First-principles data

compound, symmetry, system, method, remark, result
Al3Zr, I4/mmm, "random distribution of aluminum vacancies, D023 structure, 5.8 per 100 lattice sites, or 8% of the Al sites", PBEsol, -, closest Zr···Zr contact 3.77 Å; minimum interatomic distance r_min for Zr-Al pairs 2.77 Å; closest Al···Al contact 2.70 Å
dissociation of rearranged WOBr4⁺ into WOBr3⁺ and Br in the gas phase, -, -, ωB97M-V//ωB97X-D3(BJ), not checked against measurements, dissociation energy at 0 K 0.43 eV
the gas-phase ion-pair formation e⁻ + AlCl2(dmae) → AlCl(dmae)⁺ + Cl⁻ + e⁻, -, dmae: 2-dimethylaminoethoxo, PBE0-D3(BJ)//ωB97X-D3(BJ), not checked against measurements, thermochemical threshold at 0 K 7.42 eV
"aqueous conversion of [Cu(S2O3)(H2O)3] (square pyramidal, doublet, ligand bound by 1 S and 1 sulfuryl O) to [Cu(S2O3)(H2O)2] (square planar, doublet, ligand bound by 1 S and 1 sulfuryl O)", -, "balanced by liquid water; ligand, in any protonation state: thiosulfate", ωB97M-V/SMD//B3LYP-D4 with no outer waters, not checked against measurements, standard Gibbs energy change at 25 °C 8.9 kJ mol⁻¹